Computed values

At the r2SCAN+rVV10 level, the (100) surface of LaCo2P2 (P4/nmm, tetragonal) (film 8.0 angstroms in thickness) (remark: doubtful) shows a net magnetic moment of 0.1 μB per atom.

According to r2SCAN+rVV10, the (110) surface of RuIr4Co3 (P4/mmm, tetragonal) (film 5.6 angstroms in thickness) (remark: doubtful) has a net magnetic moment of 0.9 μB per atom.

According to r2SCAN meta-GGA, GdNi4Ge (Cmmm, orthorhombic) has a net magnetic moment of 1.2 μB per atom.

At the r2SCAN meta-GGA level, L12 Fe3Pd (Pm-3m) shows a net magnetic moment of 2.3 μB per atom.

According to HISS, UAs (uranium arsenide) (Fm-3m, cubic) (remark: doubtful: the cells may be in different spin or electronic states, so their differences needn't come from the stated change) has a net magnetic moment of 1.4 μB per atom.

According to HSE06 hybrid DFT, Sc5Al3Ir4Co2Ni2 (Pm) has a net magnetic moment of 0.1 μB per atom.

At the DFT (PBEsol) level, Fe2Pt4Pd3 (C2/m, monoclinic) shows a net magnetic moment of 0.9 μB per atom.

According to r2SCAN meta-GGA, V4Fe5Ga (P4/mmm) (remark: doubtful) has a net magnetic moment of 0.3 μB per atom.

At the DFT-LDA level, a (111)-oriented film of DyAl3 (ca. 7 Å thick, outermost dysprosium exchanged for lanthanum) (remark: doubtful) shows a net magnetic moment of 0.4 μB per atom.

At the DFT (PBEsol) level, WMo2Cr (F-43m, cubic) (remark: doubtful) shows a net magnetic moment of 0.0 μB per atom.

According to HSEsol, Fe4Co3 (R-3m, rhombohedral) has a net magnetic moment of 2.5 μB per atom.

According to DFT (PBEsol), the (100) surface of Gd2CoAl4Ge2 (I4/mmm, tetragonal) (film 4.1 angstroms in thickness) has a net magnetic moment of 1.7 μB per atom.

According to HISS, the (001) surface of SrReF6 (Fm-3m) (13.0 Å film) has a net magnetic moment of 0.4 μB per atom.

According to DFT (PBEsol), the (11-20) surface of Fe2Co2PtNi (P-3m1, trigonal) (film 8.1 angstroms in thickness) has a net magnetic moment of 1.6 μB per atom.

At the LDA+U level, CrOCl (Pmmn) shows a net magnetic moment of 1.0 μB per atom.

According to PBEsol+SOC, the (10-10) surface of FeCo4Pt (P6/mmm, hexagonal) (film 3.5 angstroms in thickness) has a net magnetic moment of 1.8 μB per atom.

According to DFT (PBEsol), HfNi5 (F-43m, cubic) has a net magnetic moment of 0.0 μB per atom.

At the HSE06 hybrid DFT level, Ba2MoWO6 (Fm-3m, cubic) shows a net magnetic moment of 0.2 μB per atom.

At the r2SCAN meta-GGA level, the (110) surface of Ni8In (I4/mmm, tetragonal) (film 10.7 angstroms in thickness) shows a net magnetic moment of 0.5 μB per atom.

At the HSE06 hybrid DFT level, a (110)-oriented film of NiCu4 (film thickness ~8 Å, {210}-oriented with respect to the parent cubic axes, Ir in place of the outermost Cu) shows a net magnetic moment of 0.4 μB per atom.

According to DFT (PBEsol), the (110) surface of Cs2TlRuF6 (Fm-3m) (13.0 Å film) has a net magnetic moment of 0.1 μB per atom.

According to r2SCAN meta-GGA, the (110) surface of CrMn2Ni (Fm-3m, cubic) (film 6.0 angstroms in thickness) has a net magnetic moment of 3.2 μB per atom.

At the HSE06 hybrid DFT level, MnFe2Ni3 (Amm2, orthorhombic) shows a net magnetic moment of 2.0 μB per atom.

At the DFT (PBEsol) level, NiCu3Al (R3m, rhombohedral) shows a net magnetic moment of 0.0 μB per atom.

At the HSE06 hybrid DFT level, the (10-10) surface of KCoCl3 (P63/mmc, hexagonal) (film 11.8 angstroms in thickness) shows a net magnetic moment of 0.6 μB per atom.

According to DFT (PBEsol), the (100) surface of Sr2FeReO6 (I4/m) (8.3 Å film) (remark: doubtful) has a net magnetic moment of 0.3 μB per atom.

According to DFT (PBEsol), a (110)-oriented film of Fe2CuAl3 (ca. 8 Å thick, outermost copper exchanged for silver) has a net magnetic moment of 0.3 μB per atom.

At the DFT-LDA level, RuCo3Ni2Cu2 (P-1) shows a net magnetic moment of 0.7 μB per atom.

At the HSE12s level, FeBi2SnO6 (P21/c, monoclinic) shows a net magnetic moment of 0.4 μB per atom.

According to DFT (PBEsol), the (100) surface of BaFeRhP2 (I-4m2) (7.7 Å film) has a net magnetic moment of 0.1 μB per atom.

According to HSE06 hybrid DFT, the (10-10) surface of Zr3CoAl3Sn2 (P-62m, hexagonal) (film 6.0 angstroms in thickness) has a net magnetic moment of 0.0 μB per atom.

At the r2SCAN meta-GGA level, the (11-20) surface of KMnVF6 (P312) (5.5 Å film) shows a net magnetic moment of 0.8 μB per atom.